monoclinic Mg2GaPN4 (Pc), temperature: 300; Boltzmann equation in r2SCAN; mean lattice thermal conductivity at 300 K by the Boltzmann equation in r2SCAN 40.91 W/(m K); lattice thermal conductivity in its worst direction at 300 K by the Boltzmann equation in r2SCAN 37.95 W/(m K); ratio of the best direction's lattice thermal conductivity to the worst's at 300 K by the Boltzmann equation in r2SCAN 1.15; mean width of the phonons, as a share of their frequency, at 300 K by the Boltzmann equation in r2SCAN 0.56 %; share of the lattice thermal conductivity that is tunnelling between modes at 300 K by the Boltzmann equation in r2SCAN 0.48 %
orthorhombic AcNiZn2 (Cmcm); DFT (r2SCAN); calculated band gap 0.00 eV
orthorhombic Y3Cu2Ga9 (Immm), (031) facet; DFT (r2SCAN); surface energy 1.12 J/m2
double perovskite Sr2ScNbO6 (P21/c); DFT (r2SCAN); density 5.19 g/cm³; energy above competing phases -64 meV/atom; cohesive energy 6.53 eV/atom